Computed values

ion-pair production in the gas phase (e + WHCl5 → WHCl4⁺ + Cl⁻ + e) | PBE0-D3(BJ)//ωB97X-D3(BJ) (remark: not checked against measurements) | thermochemical threshold energy at 0 K 6.85 eV
dissociative attachment process e + SnH(OH)3 → H⁻ + Sn(OH)3 in the gas phase | PBE0-D3(BJ)//ωB97X-D3(BJ) (remark: not checked against measurements) | thermochemical threshold energy at 0 K 2.31 eV
ReO(OH)⁺ + O + 2e⁻ channel in electron ionization of gaseous ReO2(OH) | PBE0-D3(BJ)//ωB97X-D3(BJ) (remark: not checked against measurements) | thermochemical threshold energy at 0 K 15.13 eV
gas-phase dissociative ionization e⁻ + MgH(iPr) → Mg(iPr)⁺ + H + 2 e⁻ | CCSD(T)//ωB97X-D3(BJ) (remark: not checked against measurements) | thermochemical threshold energy at 0 K 9.17 eV
gas-phase dissociative ionization e⁻ + GaMe2(CF3) → GaMe(CF3)⁺ + CH3 + 2 e⁻ | B2GP-PLYP-D3(BJ)//ωB97X-D3(BJ) (remark: not checked against measurements) | thermochemical threshold energy at 0 K 10.21 eV
gas-phase dissociative ionization e⁻ + SnH3(vinyl) → SnH3⁺ + C2H3 + 2 e⁻ | B2GP-PLYP-D3(BJ)//ωB97X-D3(BJ) (remark: not checked against measurements) | thermochemical threshold energy at 0 K 10.81 eV
gas-phase dissociative electron attachment e⁻ + NMe2Pr → (CH3)2NCH2CH2⁻ + CH3, parent molecule: N,N-dimethylpropylamine | B2GP-PLYP-D3(BJ)//ωB97X-D3(BJ) (remark: not checked against measurements) | thermochemical threshold energy at 0 K 3.53 eV
gas-phase dissociative electron attachment e⁻ + SiMe3(OEt) → SiMe2(OEt)⁻ + CH3 | r²SCAN-D4//ωB97X-D3(BJ) (remark: not checked against measurements) | thermochemical threshold energy at 0 K 2.86 eV
gas-phase dissociative ionization e⁻ + TeHMe → TeMe + H⁺ + 2 e⁻ | r²SCAN-D4//ωB97X-D3(BJ) (remark: not checked against measurements) | thermochemical threshold energy at 0 K 16.25 eV
Cl⁻ formation from gas-phase CoCl by electron attachment with loss of atomic Co | CCSD(T)//ωB97X-D3(BJ) (remark: not checked against measurements; spin-contaminated) | thermochemical threshold energy at 0 K 0.42 eV
the gas-phase dissociative ionization e⁻ + BMe(OiPr) → BMe⁺ + OiPr + 2 e⁻ | PBE0-D3(BJ)//ωB97X-D3(BJ) (remark: not checked against measurements) | thermochemical threshold energy at 0 K 13.42 eV
gas-phase dissociative ionization e⁻ + pyrrole → C4H4N⁺ (SMILES C1=C[N]C=C1) + H + 2 e⁻ | ωB97M-V//ωB97X-D3(BJ) (remark: a ground state's spin is unsure) | thermochemical threshold energy at 0 K 13.05 eV
gas-phase ion-pair formation e⁻ + TeCl(OiPr) → TeCl⁻ + OiPr⁺ (rearranged) + e⁻ | ωB97M-V//ωB97X-D3(BJ) (remark: not checked against measurements) | thermochemical threshold energy at 0 K 5.51 eV
the gas-phase dissociative ionization e⁻ + TaCl4(OSiH3) → TaCl3(OSiH3)⁺ + Cl + 2 e⁻ | PBE0-D3(BJ)//ωB97X-D3(BJ) (remark: not checked against measurements) | thermochemical threshold energy at 0 K 10.35 eV
gas-phase reaction e + MgH → Mg⁺ + H + 2e | CCSD(T)//ωB97X-D3(BJ) (remark: not checked against measurements) | thermochemical threshold energy at 0 K 8.88 eV
gas-phase ion-pair formation e⁻ + AlEt2Cl → AlEt2⁺ + Cl⁻ + e⁻ | PBE0-D3(BJ)//ωB97X-D3(BJ) (remark: not checked against measurements) | thermochemical threshold energy at 0 K 7.70 eV
BCl2(NH3)⁺ + Cl + 2e⁻ channel in electron ionization of gaseous BCl3(NH3) | CCSD(T)//ωB97X-D3(BJ) (remark: not checked against measurements) | thermochemical threshold energy at 0 K 10.55 eV
the gas-phase dissociative electron attachment e⁻ + GeMe3(OH) → GeMe2(OH) + CH3⁻ | CCSD(T)//ωB97X-D3(BJ) (remark: not checked against measurements) | thermochemical threshold energy at 0 K 3.41 eV
dissociative attachment process e + Zr(O)H → O⁻ + ZrH in the gas phase | ωB97M-V//ωB97X-D3(BJ) (remark: not checked against measurements; unsure, as CCSD(T) disagrees; a ground state's spin is unsure) | thermochemical threshold energy at 0 K 6.40 eV
ion-pair production in the gas phase (e + NH2I → NH2⁺ + I⁻ + e) | CCSD(T)//ωB97X-D3(BJ) (remark: not checked against measurements) | thermochemical threshold energy at 0 K 9.98 eV
the gas-phase dissociative ionization e⁻ + BMe2Et → BMeEt⁺ + CH3 + 2 e⁻ | PBE0-D3(BJ)//ωB97X-D3(BJ) (remark: not checked against measurements) | thermochemical threshold energy at 0 K 10.27 eV
gas-phase reaction e + WI → W⁺ + I + 2e | CCSD(T)//ωB97X-D3(BJ) (remark: not checked against measurements; includes a large, rough spin-orbit shift) | thermochemical threshold energy at 0 K 10.46 eV
gas-phase ion-pair formation e⁻ + SbH2(SiMe3) → SbH(SiMe3)⁺ (rearranged) + H⁻ + e⁻ | r²SCAN-D4//ωB97X-D3(BJ) (remark: not checked against measurements) | thermochemical threshold energy at 0 K 9.57 eV
gas-phase ion-pair formation e⁻ + MoCl5(NHtBu) → MoCl5⁻ + NHtBu⁺ (rearranged) + e⁻ | PBE0-D3(BJ)//ωB97X-D3(BJ) (remark: not checked against measurements; the neutral has a lower form) | thermochemical threshold energy at 0 K 2.20 eV